First-principles data

Formula; Symmetry; System; Method; Remark; Result
amorphous indium zinc oxide with an atomic In:Zn ratio of 5:1; -; "O atom (bonded to 3 In; 3.88 Å from the defect) at an O vacancy (charge +2; the missing O was bonded to 2 In and 2 Zn; nearest metals Zn at 2.3 Å, In at 2.4 Å, In at 2.4 Å, Zn at 2.7 Å and In at 3.8 Å)"; r²SCAN; "not checked against measurements; a learned potential made the glass; without the cell's charged background, about 0.2 eV higher per unit of positive charge; with the core hole its sign may differ"; "initial-state ΔBE(O 1s) vs. the O mean in the defect-free film -0.05 eV; initial-state O 1s core-level binding energy shift relative to the same atom in the defect-free structure 0.46 eV"
an extra Mo atom in amorphous Zr2Al2O7; -; charge +3, mean over cells; r2SCAN+rVV10 on r2SCAN geometries; "not checked against measurements; a learned potential made the glass; a lower path may be missing"; overall barrier to travel 10 Å from the most stable position 4.93 eV
gaseous TiCl4(PH3); -; name: tetrachloro(phosphine)titanium; binary-encounter-Bethe (BEB) theory on G0W0 levels//ωB97X-D3(BJ); not checked against measurements; "maximum total electron-impact ionization cross section 22.2 Å²; position of the maximum in the electron ionisation cross-section 68 eV"
bare Rh(111); -; "O atom (in CO; bonded to C) of the adsorbed product of the step Ni(CO)4 → Ni(CO)3* + CO*, coverage 1.01 per nm²"; RPBE ΔSCF on r2SCAN+rVV10 geometries; "not checked against measurements; the product may have lower forms"; BE(O 1s) + Φ(adsorbate-free surface) − BE(O 1s, O bonded to C in Ni(CO)4 gas) -4.77 eV
OH adsorbed on Mo(110) with a precoverage of 1.8 CH2CHCHCH2 nm⁻²; -; supercell area of 1.12 nm²; rev-vdW-DF2; the layer has a lower arrangement that the search missed; "total net Bader charge summed over the adsorbate atoms -0.64 e; change in work function due to adsorption -0.30 eV; maximum harmonic vibrational wavenumber of the adsorbate 3619 cm⁻¹"
chlorinated α-Al2O3(0001), with 5.1 terminal Cl and 5.1 bridging OH per nm²; -; "surface Al atom (bonded to 3 O, and to N of the adsorbate; 2.1 Å below the adsorbate-free surface's top heavy atom; one of 2 alike) beside the adsorbed product of the step O-H* + Hf(NEtMe)4 → O-Hf(NEtMe)3* + HNEtMe, coverage 0.73 per nm²"; PBEsol ΔSCF on r2SCAN+rVV10 geometries; "its lab check passed, but had no case like this; its calibration, in a metal, may not carry over; the product may have lower forms"; Al 2p3/2 core-level binding energy (CLBE, from the surface's pre-adsorption vacuum level, aligned to one measured peak) 80.30 eV
dimerized (100) face of Si0.5Ge0.5, each dimer carrying OH on its silicon atom and H on its germanium atom, with the OH groups zigzagging from side to side along the row; -; O atom (bonded to 2 Si of the surface) of reacted N2O (split into N2 (with no bond to the surface) and O (on Si)), θ = 0.82 nm⁻²; r2SCAN+rVV10; "one random arrangement of the alloy; other products may be lower"; "smallest r(O–Si) to a substrate atom 1.63 angstrom; distance from O to the farthest surface Si atom bonded to it 1.65 angstrom; Δz above the uppermost heavy atom of the adsorbate-free surface -1.5 angstrom"
interstitial molecular O2 in low-density amorphous InGaZnO4 (ρ = 4.75 g/cm³); -; adjacent to a void, where the 0 charge state is a spin-triplet O2 molecule with one O coordinated to Zn at 2.42 Å and the other to no cation, EF at the conduction band edge, with respect to gaseous O2; HSE06; "a learned potential made the glass; not checked against measurements, and a related check on crystals missed; without dispersion; one site in one model"; "energy required to form the defect in charge state 0 -0.03 eV; energy required to form the defect in charge state -1 -0.46 eV; energy required to form the defect in charge state -2 -0.73 eV"
monoclinic HfO2(-111), initially bare, with O replaced by 2 F at 5.3 per nm²; -; recoil ejection of HfF4 from the surface, single trajectory, E_recoil = 15.76 eV, HfF4 with its bridging ligands kicked collectively along the outward normal, 3 Hf–O + 1 Hf–F + 4 F–Hf bonds to the surface, Hf depth 1.86 Å below the top atom, cell area 1.31 nm², 0 K, leaving fragment = kicked atoms + ligands still attached − any lost; r2SCAN molecular dynamics; may be off, as the trajectory didn't conserve energy well; "m_sph of the departing fragment at t = 153.32 fs 0.00 Bohr magnetons; m_sph of the departing fragment at t = 189.13 fs 0.00 Bohr magnetons; m_sph of the departing fragment at t = 228.13 fs 0.00 Bohr magnetons; m_sph of the departing fragment at t = 272.27 fs 0.22 Bohr magnetons"
amorphous Al2O3 on amorphous InGaZn4O7; -; "O atom (bonded to 1 N at 1.33 Å and 2 Zn at 2.01 to 2.07 Å; bonded to the added N; 1.9 Å into the amorphous InGaZn4O7 from the interface) at an O vacancy with added N (charge +4; spin moment 1 μB; 1.7 Å into the amorphous InGaZn4O7 from the interface) in a stack"; HSE06 ΔSCF; "atoms' shifts narrowly missed their lab check; one small model of the interface; the mean of any spin-split line; includes a wider rearrangement of the stack; atoms move off their sites"; O 1s CLS vs. mean BE inside defect-free a-InGaZn4O7 2.90 eV
MoOCl4 on clean CoSi2(111) with a Si-Co-Si trilayer termination; -; adsorbed as the whole molecule, 0.91 per square nanometre; vdW-DF2; "not checked against measurements; partly dissociated, with a bond stretched by over 18%; at best metastable, as a reacted form is lower in r2SCAN+rVV10"; adsorption energy E_ads (negative = exothermic) -1.68 eV
BF3 adsorbed on hydroxylated bixbyite In2O3(111), with 3.4 bridging OH per nm²; -; coverage 0.56 per nm², intact; r2SCAN+rVV10; -; "q_ads (Bader, net) -0.07 e; VL shift upon adsorption 0.56 eV"
reaction Ni(acac)2* → Ni(acac)* + acac* on Al/Ni-terminated NiAl(110) precovered with 1.8 CH3CH(CH2)CH3 per nm²; -; 1.64 nm² cell, acac: acetylacetonate; harmonic transition-state theory on optB88-vdW//rev-vdW-DF2; "the same calculation in rev-vdW-DF2 missed its lab check on clean surfaces' barriers; the barrier may be far too high, as the top wasn't joined to the reactant; no saddle, as the path falls straight to the products; may be too fast, as any rise to the separated fragments isn't counted"; "200 °C forward rate constant, log10(k/s⁻¹) 7.6; 300 °C forward rate constant, log10(k/s⁻¹) 8.4; 400 °C forward rate constant, log10(k/s⁻¹) 9.0; log10(sr) at 300 °C, with sr the reactive sticking coefficient without blocking by the layer 0.0"
α-cristobalite SiO2(101) with 4.9 single silanols per nm²; -; "reaction O-Mg(C5H5)* + O3 → O-Mg(C5H5O3)* (oxidant's insertion; following O-H* + MgCp2 → O-Mg(C5H5)* + CpH; the grafted Mg is bonded to one O and one OH of the surface), 1.63 nm² cell"; HSE06-D3(BJ)//r2SCAN+rVV10; "not checked against measurements; a barrierless path may exist; a higher saddle may lie on the way; a spin crossing wasn't calculated; its electronic state is in doubt; one determinant describes ozone poorly; other bonds change too; the saddle covers only part of the step; the saddle may be that of another motion"; "Eb,rev from an intermediate state 1.54 eV; energetic span δE, max(Ej − Ei) with state j after state i 0.47 eV"
the gas-phase protolysis Ir(CH2CHCHCH2)Cp + HCl → Ir(CH2CHCHCH2)Cl + CpH; -; -; transition-state theory with Eckart tunneling on ωB97M-V//ωB97X-D3(BJ); this method missed its lab check on rates; "log10 of the fraction of collisions leading to reaction at 100 °C (high-pressure limit) -20.8; log10 of the fraction of collisions leading to reaction at 200 °C (high-pressure limit) -17.2; log10 of the fraction of collisions leading to reaction at 300 °C (high-pressure limit) -14.8; log10 of the fraction of collisions leading to reaction at 400 °C (high-pressure limit) -13.1"
gas-phase protonolysis of the In–Cp bond in CpIn by HI, giving InI + CpH; -; -; transition-state theory with Eckart tunneling on CCSD(T)//ωB97X-D3(BJ); "the same calculation in ωB97M-V missed its lab check on rates; its basis overbinds saddles with such heavy atoms, so the barrier is probably too low"; "log10 of the high-pressure-limit rate constant (cm³ molecule⁻¹ s⁻¹) at 100 °C -18.6; log10 of the high-pressure-limit rate constant (cm³ molecule⁻¹ s⁻¹) at 200 °C -17.4; log10 of the high-pressure-limit rate constant (cm³ molecule⁻¹ s⁻¹) at 300 °C -16.6; log10 of the high-pressure-limit rate constant (cm³ molecule⁻¹ s⁻¹) at 400 °C -16.0"
MoOClI3 + HI → MoOI4 + HCl protolysis transition state in the gas phase; -; reaction path with 2S+1 = 1; ωB97X-D3(BJ); -; "absolute frequency of the imaginary mode 356 cm⁻¹; sum of Hirshfeld charges on the atoms of the first reactant -0.11 e"
Ru(0001) with a (2×2) O adlayer at quarter-monolayer coverage in hcp hollows; -; band of the symmetric N-C stretch of CH3 bonded to N (4 modes per cell) at the reacting site after the step Ti(NMe2)4 → Ti(NMe2)3* + NMe2*, 1.0 nm² surface cell; r2SCAN+rVV10; "such values missed their lab check in r2SCAN+rVV10; the product may have lower forms"; "intensity-weighted ⟨ν̃_harm⟩ 965 cm⁻¹; harmonic wavenumber ν̃ of the deuterated analogue (D instead of H) 836 cm⁻¹"
C; Fd-3m; substitutional ruthenium (RuC), charge +1, spin 1/2, about D2d symmetry, nucleus: C with 3 C at 1.51 to 1.52 Å and 1 Ru at 1.82 Å, 1.82 Å from the atom with the most spin, mean of 4 alike; HSE06; -; "smallest-magnitude principal value of the ¹³C hyperfine tensor -11.4 MHz; ¹³C hyperfine principal value A2 (intermediate in magnitude) -15.3 MHz; A(¹³C) principal value (largest in magnitude) -15.7 MHz; part of the ¹³C hyperfine constant a_iso due to core-electron spin polarization 1.91 MHz"
tetragonal-phase (P4mm) PbTiO3(001) with SrO-terminated SrRuO3(001) top and bottom contacts shorted together; -; TiO2-terminated, 17 cation planes, SrRuO3 cubic perovskite electrodes strained to the film, abrupt single domain, full Nb substitution in the top terminal plane, P toward the bottom interface; r2SCAN+rVV10; "not checked against measurements; carriers spilled into the film in r2SCAN+rVV10, so barriers and fields reflect a pinned band edge, not the interface"; bulk-normalized out-of-plane polarization at the film's midplane 90 %
monoclinic ZrO2; -; silicon–fluorine defect pair (SiZr–FO), charge 0, spin 1/2, on the O site with 4 Zr at a mean 2.21 Å, about C1 symmetry, nucleus: O with 1 Si at 1.67 Å and 2 Zr at 2.13 to 2.20 Å, 1.67 Å from the atom with the most spin; PBEsol on HSE06 geometries; this charge is never the stable one; "isotropic part of the ¹⁷O hyperfine tensor -51.7 MHz; anisotropic ¹⁷O hyperfine coupling constant b (A∥ = a + 2b) -9.53 MHz; ¹⁷O NQCC -2.65 MHz; ∫(ρ↑ − ρ↓) dV over the atom's Voronoi cell 0.061 electrons"
model-3 C adatom dangling bond at a hollow site, backed by three Si, near the SiO2 interface on polar 4H-SiC; -; 0.5 Å into the amorphous SiO2 from interface 1, the Si face, (0001), of 4H-SiC against SiO2, total charge 0, reaction: C• + H2 → C-H + H; RPBE; "one path at one site in one model; the reactants have a lower arrangement; the same calculation in HSE06 missed its lab check"; initial-state energy, EIS, with the lone neutral dangling bond and H2 in the gas phase as the energy zero 0.74 eV
Si; -; zinc–indium defect pair (ZnSi–InSi), lowest formation energy configuration for each q; DD-r2SCAN; -; "V_rel (q = 0) 13.2 Å³; minimum dE_f/dε over defect orientations for biaxial tensile strain in the (001) plane, charge state 0 -129 meV/%; maximum dE_f/dε over defect orientations for biaxial tensile strain in the (001) plane, charge state 0 -90 meV/%; lowest slope of formation energy vs. tensile strain among defect orientations, uniaxial stress along [110], charge 0 -133 meV/%; maximum ∂E_form/∂ε over orientations, uniaxial tension along [110] with lateral relaxation, charge state 0 13 meV/%"
Si atom inserted into amorphous Ru50Ti50; -; relaxed from the largest voids, site-averaged; r²SCAN; "not checked against measurements; a learned potential made the glass; the glass settled further at some sites"; dissolution energy relative to bulk Si -1.08 eV
amorphous indium zinc oxide with an atomic In:Zn ratio of 1:5; -; "Zn atom (bonded to 5 O; 2.55 Å from the defect) at interstitial H (charge +1; as a hydroxyl; nearest metals Zn at 2.4 Å, Zn at 2.5 Å, Zn at 2.5 Å, Zn at 2.6 Å and Zn at 2.6 Å)"; LAK on r2SCAN geometries; "such values missed their lab check; a learned potential made the glass; includes a lasting rearrangement of the glass"; QCC C_Q for Zn-67 22.8 MHz
ZrO2, polar orthorhombic Pca21 structure, O sublattice 3.12% vacant with no charge compensation; -; Zr32O62 cell, energetically most favorable orientation of this phase when held to the polar phase's (001) plane at +2% equibiaxial strain; r2SCAN+rVV10; -; "ECN of Zr 6.4; average bond length of Zr 2.153 angstrom; ECN of O 3.3; average bond length of O 2.153 angstrom"
cubic Y2O3; Ia-3; oxygen–hydrogen defect pair (O_{i}–H_{i}), charge 0, spin 1/2, about C1 symmetry, nucleus: Y with 7 O at 2.25 to 2.36 Å, 2.25 Å from the atom with the most spin; HSE06; this charge is never the stable one; "∫(ρ↑ − ρ↓) dV over the atom's Voronoi cell -0.008 electrons; local s-channel spin population (PAW-sphere projection) -0.002 electrons; p contribution to the site's PAW-sphere spin magnetisation -0.004 electrons; d-projected spin magnetization within the atom's PAW sphere -0.009 electrons; f-orbital spin population in the atom's PAW sphere 0.001 electrons"
clean (111) surface of Cu2O; -; reaction CuCl(py)2* + H* (on O) → Cu vacancy holding 1 H + CuCl(py)2(g) (py = pyridine) at a top Cu atom (originally bonded to 1 O), 1.24 nm² supercell; rev-vdW-DF2//r2SCAN+rVV10; "not checked against measurements; another spin state is close in energy; crowded by its periodic images; its electronic state is in doubt"; E_des(etch product) 3.13 eV
the aqueous equilibrium [Cu(H2O)6]²⁺ + C6H8N3O2⁻ ⇌ [Cu(C6H8N3O2)(H2O)4]⁺ + 2 H2O; -; ligand, in any protonation state: L-histidinate; PBE0-D3(BJ)/SMD//B3LYP-D4 with no outer waters; "the same calculation in ωB97M-V/SMD missed its lab check; the method's mean absolute error on like measurements is 10.0 log units"; log10 of the stability constant at 25 °C 22.9
zircon-type HfSiO4; -; cobalt incorporated on the hafnium sublattice (CoHf), charge -3, spin 1, about C2v symmetry, nucleus: O with 1 Si at 1.60 Å, 1 Hf at 2.00 Å and 1 Co at 2.25 Å, 2.25 Å from the atom with the most spin, mean of 2 alike; r2SCAN on HSE06 geometries; in a test radical the isotropic part was over 25% off the all-electron value; "isotropic part of the ¹⁷O hyperfine tensor -10.6 MHz; anisotropic ¹⁷O hyperfine coupling constant b (A∥ = a + 2b) -2.28 MHz"
amorphous multicomponent oxide with In, Ga and Zn cations in a mole ratio of 4:1:1; -; O atom (bonded to 3 In and 1 Zn at 2.05 to 2.32 Å), pristine, quenched model 7; HSE06 on r2SCAN geometries; "such values missed their lab check; a learned potential made the glass"; ¹⁷O NMR quadrupolar coupling parameter C_Q -1.66 MHz
GaN; -; fluorine–arsenic defect pair (FN–AsN), charge +1, spin 1/2, about C1 symmetry, nucleus: Ga with 4 N at 1.94 to 1.96 Å, 3.15 Å from the atom with the most spin; DD-PBE0 on HSE06 geometries; "this charge is never the stable one; the isotropic part lacks core polarization"; "gallium-69 contact hyperfine constant 46.9 MHz; axial hyperfine coupling constant b of ⁶⁹Ga (with A∥ = a + 2b) 3.15 MHz"